Simulation summary

Within r2SCAN+rVV10, Pd(111) [Fm-3m] on a PdHg(110) [P4/mmm] substrate, fit 4 is found to have an ideal work of separation of 2.80 J m⁻², a shortest interatomic distance across the interface of 2.62 Å and a ΔΦ (film relative to the substrate) of 0.836 eV.

Within r2SCAN+rVV10, Ti3SiC2(0001) [P63/mmc] on a W(110) [Im-3m] substrate is found to have an ideal work of separation of 4.97 J m⁻², a shortest interatomic distance across the interface of 2.62 Å and a ΔΦ (film relative to the substrate) of -0.224 eV.

Within r2SCAN+rVV10, SrMg2Bi2(10-11) [P-3m1] on a CaMg2Sb2(10-11) [P-3m1] substrate is found to have an ideal work of separation of 1.08 J m⁻², a shortest interatomic distance across the interface of 2.84 Å and a dipole-induced potential shift at the interface of -0.153 eV.

K(110) on Si-ended Ti3SiC2(0001) (312 MAX structure) was studied in r2SCAN+rVV10, where its ideal work of separation equals 1.28 J m⁻², its Wad (capped at 2γ_metal) equals 0.265 J m⁻², its contact angle (CA) equals 0 degrees and its interfacial separation equals 2.24 Å.